Calculated properties

crystal, space group, case, method, result
zincblende zinc sulphide, "F4̄3m, no. 216", "Tiᵢ diffusion, doubly positive, unpaired electrons: 2", HSE06, Em (3D) 1.22 eV
γ-Y2Si2O7, P21/c, "(011) surface, ending in YO over O, from the bulk band edges", HSE06, electron affinity χ 0.32 eV